According to r2SCAN meta-GGA, Bi2AmO4Br [P4/mmm] has a Bader volume averaged over Bi sites of 20.4 Å3, a Bader volume averaged over Am sites of 16.9 Å3, a Bader volume averaged over O sites of 13.2 Å3 and a Bader volume averaged over Br sites of 33.3 Å3. At the HSE06 hybrid DFT level, C3H6K2N10O4 [P-1] shows a calculated smallest direct gap of 4.10 eV and a bandgap calculated with spin–orbit coupling (SOC) of 4.08 eV. According to r²SCAN+rVV10, C14H14N2S3 [P-1] has an energy separation ΔE to the next valence band of 0.12 eV. According to r2SCAN meta-GGA, Ta4Rh5In [P4/mmm] has a resistivity × MFP, worst axis of 11.4 ×10⁻¹⁶ Ω m².